Computed values

r2SCAN+rVV10 shifted to the HSE06 gap gives Cl5 K1 Tl4 (Immm) an index of refraction along a at a wavelength of 589 nm of 2.06, a refractive index along the b axis at 589 nm of 2.09 and an index of refraction along c at a wavelength of 589 nm of 2.06. r2SCAN+U shifted to the HSE06 gap predicts that K2Co3V2O8(OH)2 (C2/m) has a refractive index at 589 nm for light polarized at 42° to a of 2.01, a principal refractive index at 589 nm (41° from b) of 2.01 and a principal refractive index at 589 nm (axis inclined 29° to c) of 2.04. r2SCAN shifted to the HSE06 gap gives Cu1 Ho3 S7 Sn1 (P63) an ordinary refractive index at 589 nm of 2.79 and an index of refraction along c at a wavelength of 589 nm of 2.76. r2SCAN shifted to the HSE06 gap predicts that RbSb(SO4)2 (R32) has an ordinary refractive index at 589 nm of 1.77 and an index of refraction along c at a wavelength of 589 nm of 1.80. r2SCAN shifted to the HSE06 gap predicts that Ba2(OH)2IBr (P3m1) has an ordinary refractive index at 589 nm of 1.79 and an index of refraction along c at a wavelength of 589 nm of 1.82. r2SCAN+rVV10 shifted to the HSE06 gap gives K2LiSrBr5 (Cmc21) an index of refraction along a at a wavelength of 589 nm of 1.73, a refractive index along the b axis at 589 nm of 1.74 and an index of refraction along c at a wavelength of 589 nm of 1.72. r2SCAN+rVV10 shifted to the HSE06 gap gives C8H12BClN4Se2Zn (P-1) a principal refractive index at 589 nm (22° from b) of 1.78, a principal refractive index at 589 nm (axis inclined 29° to c) of 1.88 and a refractive index at 589 nm for light polarized at 49° to a of 2.07. r2SCAN shifted to the HSE06 gap gives B1 O3 Rb3 (P21/c) a refractive index n for 589 nm light polarised almost normal to the a–b plane of 1.61, a refractive index along the b axis at 589 nm of 1.63 and a refractive index at 589 nm for light polarized at 3° to a of 1.64. r2SCAN shifted to the HSE06 gap+SOC predicts that Bi1 F5 Zn1 (P21/c) has a principal refractive index at 589 nm (axis inclined 31° to c) of 1.67, a refractive index along the b axis at 589 nm of 1.69 and a refractive index at 589 nm for light polarized at 36° to a of 1.71. r2SCAN+U+rVV10 shifted to the HSE06 gap gives Cl6 Ni1 Pd1 (P-31c) an ordinary refractive index at 589 nm of 2.72 and an index of refraction along c at a wavelength of 589 nm of 2.62. r2SCAN+rVV10 shifted to the HSE06 gap gives Br6 Cs1 Pu1 (R-3m) an ordinary refractive index at 589 nm of 2.27 and an index of refraction along c at a wavelength of 589 nm of 2.71. r2SCAN shifted to the HSE06 gap gives Na3Ca2SbO6 (Fddd) an index of refraction along a at a wavelength of 589 nm of 1.76, a refractive index along the b axis at 589 nm of 1.77 and an index of refraction along c at a wavelength of 589 nm of 1.78. r2SCAN shifted to the HSE06 gap predicts that F8 Sb1 Y1 (P21/m) has a refractive index n for 589 nm light polarised almost normal to the a–b plane of 1.48, a refractive index at 589 nm for light polarized at 3° to a of 1.50 and a refractive index along the b axis at 589 nm of 1.51. r2SCAN shifted to the HSE06 gap predicts that Ag3 Ca2 O6 Ta1 (C2/m) has an index of refraction at 589 nm for light polarized perpendicular to the ab-plane of 2.20, an index of refraction along a at a wavelength of 589 nm of 2.23 and a refractive index along the b axis at 589 nm of 2.23. r2SCAN+rVV10 shifted to the HSE06 gap gives RaAl2S4 (Cccm) an index of refraction along a at a wavelength of 589 nm of 2.11, a refractive index along the b axis at 589 nm of 2.07 and an index of refraction along c at a wavelength of 589 nm of 2.07. r2SCAN+U shifted to the HSE06 gap predicts that Mn4(PO4)3 (P-1) has a principal refractive index at 589 nm (axis inclined 12° to c) of 1.84, a principal refractive index at 589 nm (44° from b) of 1.73 and a refractive index at 589 nm for light polarized at 45° to a of 2.43. r2SCAN+rVV10 shifted to the HSE06 gap predicts that S1 Sr3 Te2 (I4/mmm) has an ordinary refractive index at 589 nm of 2.41 and an index of refraction along c at a wavelength of 589 nm of 2.40. r2SCAN+rVV10 shifted to the HSE06 gap gives Li2BaGeSe3S (Cm) a principal refractive index at 589 nm (axis inclined 11° to c) of 2.36, a refractive index at 589 nm for light polarized at 52° to a of 2.39 and a refractive index along the b axis at 589 nm of 2.42. r2SCAN+rVV10 shifted to the HSE06 gap predicts that Cd1 Rb1 Sb1 (P63/mmc) has an ordinary refractive index at 589 nm of 3.51 and an index of refraction along c at a wavelength of 589 nm of 2.64. r2SCAN shifted to the HSE06 gap gives Na4 Pm3 S8 Tb1 (R-3m) an ordinary refractive index at 589 nm of 2.40 and an index of refraction along c at a wavelength of 589 nm of 2.25. r2SCAN+rVV10 shifted to the HSE06 gap predicts that GaPSe2S2 (P1) has a principal refractive index at 589 nm (axis inclined 34° to c) of 2.57, a refractive index at 589 nm for light polarized at 44° to a of 2.65 and a refractive index at 589 nm for light polarized at 47° to a of 2.68. r2SCAN+rVV10 shifted to the HSE06 gap predicts that I6 Na1 Tl5 (C2/m) has a refractive index along the b axis at 589 nm of 2.47, a refractive index n for 589 nm light polarised almost normal to the a–b plane of 2.48 and a refractive index at 589 nm for light polarized at 7° to a of 2.49. r2SCAN+U shifted to the HSE06 gap gives Ba2 Fe1 O6 Te1 (I4/mmm) an ordinary refractive index at 589 nm of 2.08 and an index of refraction along c at a wavelength of 589 nm of 2.09. r2SCAN+rVV10 shifted to the HSE06 gap predicts that C20H12Ag2O4 (C2/c) has a refractive index at 589 nm for light polarized at 21° to a of 1.70, a refractive index along the b axis at 589 nm of 2.02 and a principal refractive index at 589 nm (axis inclined 45° to c) of 2.10.